Relaxed structures from a DFT study of the reaction CO* → C* + O* on Si-terminated Mo3Si(110) precovered with 3.0 CO per nm²

They can include metastable forms and reference structures, such as a clean host or a free molecule. Learned potentials proposed many of the starting structures, and made any amorphous part.

A slab (C4Mo48O4Si24), relaxed in rev-vdW-DF2 with the first 32 atoms held:
80
Lattice="11.9807 0 0 -3.9936 11.2955 0 0 0 22.5" pbc="T T F"
Si 5.99 0 6
Si 9.984 1.412 6
Si 1.997 2.824 6
Si 5.99 4.236 6
Si -1.997 5.648 6
Si 1.997 7.06 6
Si 5.99 8.472 6
Si -1.997 9.884 6
Mo 0.499 0.706 6.865
Mo 3.494 0.706 6.865
Mo -0.499 3.53 6.865
Mo 8.486 3.53 6.865
Mo 4.493 6.354 6.865
Mo 7.488 6.354 6.865
Mo 0.499 9.178 6.865
Mo 3.494 9.178 6.865
Mo 7.987 0.706 7.729
Mo 5.99 2.118 7.729
Mo 3.994 3.53 7.729
Mo 1.997 4.942 7.729
Mo 0 6.354 7.729
Mo -1.997 7.766 7.729
Mo 7.987 9.178 7.729
Mo 5.99 10.589 7.729
Mo 1.498 2.118 8.594
Mo 10.483 2.118 8.594
Mo 6.489 4.942 8.594
Mo 9.485 4.942 8.594
Mo 2.496 7.766 8.594
Mo 5.491 7.766 8.594
Mo -1.498 10.589 8.594
Mo 1.498 10.589 8.594
Si 0.001 0.011 9.43
Si 3.987 1.414 9.436
Si 7.988 2.828 9.427
Si 0.002 4.235 9.441
Si 4.004 5.654 9.432
Si 7.994 7.055 9.434
Si 0.007 8.48 9.423
Si 3.989 9.881 9.436
Mo 9.395 0.642 10.319
Mo 6.512 0.807 10.312
Mo 5.465 3.433 10.313
Mo 2.553 3.603 10.323
Mo 1.44 6.269 10.309
Mo -1.44 6.425 10.325
Mo -2.557 9.09 10.305
Mo 6.573 9.244 10.315
Mo 1.987 0.698 11.15
Mo 4.004 7.775 11.146
Mo 2.002 9.185 11.148
Mo -0.007 10.592 11.148
Mo -0.01 2.118 11.158
Mo 9.985 3.531 11.153
Mo 7.992 4.942 11.155
Mo 6.005 6.357 11.152
Mo 3.579 5.053 12.038
Mo -0.418 7.878 12.03
Mo 4.433 10.498 12.074
Mo 7.534 10.673 12.08
Mo 4.386 1.994 12.255
Mo 7.582 2.249 12.254
Mo 0.424 4.837 12.3
Mo 8.413 7.638 12.279
Si 6.056 0.074 12.667
Si 9.951 1.344 12.685
Si 2.02 2.878 12.676
Si 5.923 4.172 12.672
Si -1.954 5.691 12.687
Si 1.952 6.988 12.66
Si 6.033 8.543 12.687
Si -2.057 9.804 12.664
C 4.356 2.064 14.281
C 7.628 2.195 14.278
C 0.513 4.96 14.321
C 8.452 7.727 14.305
O 4.335 2.077 15.436
O 7.66 2.191 15.434
O 0.548 5.006 15.475
O 8.455 7.757 15.46
